{"compound": "substitutional Ta–Te vacancy complex, with Ta at the Mo site, in freestanding monolayer 2H-MoTe2", "method": "r2SCAN+rVV10", "remark": "not checked against measurements", "Eb (energy cost of separating the pair) for neutral pair from neutral constituents [eV]": 0.17}
{"compound": "alpha-GaN", "system": "V_N-Sn_Ga pair, spin state with total moment 1 μB for defect charge +1 and 0 μB for defect charge 0", "method": "HSE06 + one-dimensional multiphonon theory", "remark": "such values missed their lab check badly, and real capture can be far faster", "direct multiphonon electron capture cross-section at 300 K, charge state +1 [cm²]": 3e-14, "direct multiphonon electron capture cross-section at 150 K, charge state +1 [cm²]": 7.3e-14, "direct multiphonon electron capture cross-section at 450 K, charge state +1 [cm²]": 1.7e-14, "electron capture coefficient Cn at 300 K by direct multiphonon capture, initial charge state +1 [cm³/s]": 7.8e-07, "activation energy of the electron capture cross-section near 300 K, charge state +1 [eV]": -0.04}